cubic Sc₆Mg₂C (space group Fm3̄m) by r²SCAN (remark: the magnetic order is undecided) => largest atomic moment 0.04 μB, magnetisation 0.03 T, size of the spin polarisation at Fermi level 42 %
rhombohedral Rh₃Cu₅ (space group R3̄m) by r²SCAN (remark: the magnetic order is undecided) => largest atomic moment 0.30 μB, magnetisation 0.11 T, size of the spin polarisation at Fermi level 32 %, lead of parallel spins over the best other order 3 meV per magnetic atom
Li24RhNb7O32 (space group Cm) by r²SCAN (remark: the magnetic order is undecided) => largest atomic moment 0.86 μB, magnetisation 0.04 T, lead of parallel spins over the best other order 0.0 meV per magnetic atom
Bi2Mn13Al4Ge2O28 (space group C2/m) by r2SCAN+U (remark: the magnetic order is undecided) => largest atomic moment 4.31 μB, magnetisation 0.10 T, lead of parallel spins over the best other order -44 meV per magnetic atom
triclinic In₈Rh(PF₆)₇F₆ (space group P1) by r²SCAN (remark: the magnetic order is undecided) => largest atomic moment 0.16 μB, magnetisation 0.00 T, lead of parallel spins over the best other order 0.0 meV per magnetic atom
Sc6Co16Si7 (space group Fm-3m) by r²SCAN => largest atomic moment 1.24 μB, magnetisation 0.00 T, size of the spin polarisation at Fermi level 0.00 %, lead of parallel spins over the best other order -17 meV per magnetic atom
MoBe8Ge4Si3P16 (space group I-4) by r²SCAN (remark: the magnetic order is undecided) => largest atomic moment 1.14 μB, magnetisation 0.04 T, lead of parallel spins over the best other order -6 meV per magnetic atom
α-Fe₂O₃ by HSE => largest atomic moment 3.93 μB, magnetisation 0.00 T, lead of parallel spins over the best other order -245 meV per magnetic atom [lab value: ordered moment = 4.9 μB (hematite, for Fe, bulk), saturation magnetisation = 0.00302 T (α (hematite, corundum type), weak ferromagnetism of canted antiferromagnet, approximate)]
rhombohedral Mg₃IrO₆ (space group R3̄) by r2SCANh => largest atomic moment 1.25 μB, magnetisation 0.00 T, lead of parallel spins over the best other order -37 meV per magnetic atom
orthorhombic CuMnVO₄ (space group Cmcm) by r2SCAN+U+rVV10 => largest atomic moment 4.19 μB, magnetisation 0.00 T, lead of parallel spins over the best other order -8 meV per magnetic atom
monoclinic Sr₇Cu₈MgO₁₆ (space group C2/m) by HSEsol => largest atomic moment 0.63 μB, magnetisation 0.00 T
tetragonal UNiSb₂ (space group P4/nmm) by r²SCAN => largest atomic moment 2.40 μB, magnetisation 0.00 T, size of the spin polarisation at Fermi level 0.00 %, lead of parallel spins over the best other order -42 meV per magnetic atom